Computed values

According to PBEsol0, MgInAlO4 in R3m (+1% uniaxial strain along [0001]) has a computed E_g (direct) of 5.110 eV. According to hybrid DFT (HSE06), Cu₂GeSSe₂ in Cmc2₁ (+2.4% equibiaxial strain in (010)) has a computed E_g (direct) of 0.906 eV, a strain energy per atom of 8.964 meV/atom and a mean in-plane stress σ_∥ (positive = tensile) of 2.806 GPa. According to r²SCAN0, Ba₂ScLiO₄ in P4/mmm has a computed E_g (direct) of 4.173 eV. At the DFT (r2SCAN) level, KLaIn₂I₅Cl in P1 shows a computed E_g (direct) of 2.798 eV. According to rVV10, HfSnPtSe₆ in R3 (+1.2% equibiaxial strain in (0001)) (remark: doubtful: the gap is so narrow that the bands may be crossed or inverted) has a computed E_g (direct) of 0.468 eV. At the r²SCAN+SOC level, BaSrMgMoO6 in F-43m (at 10 GPa) shows a computed E_g (direct) of 2.607 eV. According to TASK, ZnTiN₂ in I4̄2d (in the ZnHfN₂ lattice) has a computed E_g (direct) of 3.187 eV. At the r²SCAN+D3(BJ)-ATM level, SrZn₂F₆ in C2/m shows a computed E_g (direct) of 5.483 eV. At the DFT (r2SCAN) level, ordered Al₀.₅In₀.₅GaS₂Se in P1 (ε_[010] = +1.6%, uniaxial) shows a computed E_g (direct) of 1.264 eV. At the rVV10 level, O in P3221 (remark: doubtful: it relaxed to a cell whose proportions differ from the given one's by over 8%) shows a computed E_g (direct) of 3.444 eV. At the DD-r²SCANH level, SrSe₃ in P4̄2₁m shows a computed E_g (direct) of 2.125 eV. At the DFT-PBEsol level, Rb₂AgInI₄ in P2/m shows a computed E_g (direct) of 2.529 eV. At the DFT-PBEsol level, wurtzite-derived Mg₂SbN₃ (ε_[001] = -0.8%, uniaxial) shows a computed E_g (direct) of 1.388 eV. At the PBE0 level, In₂BP₃ in I4̄m2 shows a computed E_g (direct) of 1.771 eV. According to evGW@r²SCAN, PtTeI₂ in P2₁/m has a computed E_g (direct) of 1.707 eV. At the B3PW91 level, Y₂O₂Te in I4/mmm (+1.6% equibiaxial strain in (110)) shows a computed E_g (direct) of 3.442 eV.